Computed values

With rev-vdW-DF2, we obtain for Br substituting for P in black P in Cmce (1 in 24) a substitutional energy of 1.73 eV.

Calculations on Ga incorporated on the In sublattice (site 2 of 2) in monoclinic indium vanadate in C2/m, no. 12 (1/4 substitution) with r²SCAN+D3(BJ) yield a substitutional energy of -0.02 eV.

With DFT (PBEsol), we obtain for P incorporated on the O sublattice (2-fold site) in InSeO3F in P21/m, no. 11 (1/12 substitution) a substitutional energy of 4.69 eV.

Calculations on Zr substituting for V in HfV2O7 in Pa-3 (1 in 8) with hybrid DFT (HSE06) yield a substitutional energy of 1.49 eV.

Calculations on Sb incorporated on the Se sublattice (site 1 of 2) in InScSe2 in R3m, no. 160 (1/26 substitution) with DFT (r2SCAN) yield a substitutional energy of 2.11 eV.

Calculations on Si incorporated on the In sublattice (6-fold site) in In2AgNi3 in P-6m2, no. 187 (1/12 substitution) with BEEF-vdW (remark: doubtful: it includes the strain energy of another functional's geometry) yield a substitutional energy of -0.23 eV.

Calculations on Cl substituting for S (site 4 of 7) in Mg2Zn6S7Se in P3m1 (1 in 21) with DFT (r2SCAN) yield a substitutional energy of 1.93 eV.

With PET-OMat-S (machine-learned potential), we obtain for Sn incorporated on the Al sublattice in AlZnAgSc in F-43m, no. 216 (1/8 substitution) a substitutional energy of 0.48 eV.

With DFT (r2SCAN), we obtain for S incorporated on the O sublattice in In3Sc9O2 in P-3m1, no. 164 (1/4 substitution) a substitutional energy of 2.85 eV.

With OFR2, we obtain for Hg incorporated on the Zn sublattice in Zn3Si3WO12 in R3, no. 146 (1/6 substitution) (remark: doubtful: it includes the strain energy of another functional's geometry) a substitutional energy of 2.53 eV.

With mBEEF, we obtain for Nb incorporated on the Si sublattice in alpha-iron disilicide (1/16 substitution) a substitutional energy of 1.39 eV.

Calculations on Pb incorporated on the Al sublattice (site 1 of 2) in monocalcium aluminate in P21/m, no. 11 (1/8 substitution) with DFT (LDA) (remark: doubtful: it includes the strain energy of another functional's geometry) yield a substitutional energy of 8.15 eV.

With DFT (PBEsol), we obtain for K substituting for La in LaNi2O4 in C2/c (1 in 4) (remark: doubtful: it relaxed to a cell whose proportions differ from the given one's by over 8%) a substitutional energy of 6.23 eV.

Calculations on Ca incorporated on the Sr sublattice in Al6Au3Sr2 in P31m, no. 157 (1/6 substitution) with r²SCAN+rVV10 (remark: doubtful: it includes the strain energy of another functional's geometry) yield a substitutional energy of -0.06 eV.

Calculations on Al incorporated on the Ni sublattice in NiPtNb2 in P4/mmm, no. 123 (1/8 substitution) with hybrid DFT (HSE06) yield a substitutional energy of -0.74 eV.

With hybrid DFT (HSE06), we obtain for S incorporated on the Se sublattice in Pd5Se2 in P-1, no. 2 (1/8 substitution) (remark: doubtful: it includes the strain energy of another functional's geometry) a substitutional energy of 0.04 eV.